Simulation summary

rev-vdW-DF2 predicts that N$_{2}$_ads on ruthenium (10$\bar{1}$5) has a d(N_ads–Ru_surf), shortest of 2.03 Å and a nitrogen–nitrogen bond length in the adsorbate of 1.32 Å.